Simulation summary

RuNiAl2 (space group Fm-3m, #225) / LDA / energy of formation -0.68 eV/atom
ordered Ga0.5In0.5P (space group P3m1, #156) / PBEsol+D3(BJ) / energy of formation -0.22 eV/atom
TaVCN (space group P-6m2) / LDA / energy of formation -0.98 eV/atom
Mg4Ag4Sb3As (space group P-43m, #215) / PET-OMAD-S (machine-learned potential) / energy of formation -0.24 eV/atom
VZr2N3 (space group P-3m1, #164) / PBEsol (remark: doubtful) / energy of formation -1.61 eV/atom
IrCuAl4 (space group I422, #97) / PET-OMAD-S (machine-learned potential) / energy of formation -0.42 eV/atom
HfSiC2 (space group P3m1, #156) / rSCAN / energy of formation -0.20 eV/atom
Zr2RuC (space group P63/mmc) / MACE-MPA-0 (machine-learned potential) / energy of formation -0.51 eV/atom
WVC2 (space group P-6m2, #187) / SevenNet-0 (machine-learned potential) / energy of formation -0.27 eV/atom
NbSiAs (space group P4/nmm, #129) / PET-MAD-S 1.6 (machine-learned potential) / energy of formation -0.64 eV/atom
TiAl2 (space group I4/mmm, #139) / r2SCAN+SOC / energy of formation -0.29 eV/atom
OsSe2 (space group P4_2/mnm, #136) / MACE-MPA-0 (machine-learned potential) / energy of formation 0.03 eV/atom; vs measured: OsSe2 (cubic, Pa-3): formation enthalpy -0.4149 eV/atom (298 K)
TaTiW2 (space group P4/mmm, #123) / MACE-MPA-0 (machine-learned potential) / energy of formation -0.01 eV/atom
Al3P2N (space group P3m1, #156) / PBEsol / energy of formation -0.59 eV/atom
MoNbSi (space group P3m1) / PBEsol / energy of formation 0.05 eV/atom
HfVWC2 (space group R3m, #160) / PBE / energy of formation -0.45 eV/atom